formula, space group, system, method, result
TaPb₂ScO₆, "Amm2, orthorhombic", -, SevenNet-0+D3(BJ) (machine-learned potential), G_Hill 46.69 GPa; isotropic Young's modulus in the Voigt–Reuss–Hill (VRH) scheme 123.0 GPa
MgCd2SnO4, Amm2, +2% uniaxial strain along [010], LAK, reciprocal of the direction-averaged inverse hole effective mass 0.724 m₀
RuPt₃Ge₂Si₂, "Pm, monoclinic", -, PBEsol, density 12.18 g/cc; average nearest-neighbor distance 2.444 Å; cell length a 5.519 Å; length of lattice vector b 3.581 Å; cell length c 6.125 Å; conventional-cell β 90.38 degrees
ordered HfVGe₀.₅Si₀.₅, "P4mm, tetragonal", -, LDA, D(E) averaged from about 0.2 eV below to about 0.2 eV above E_F 0.435 states/eV per atom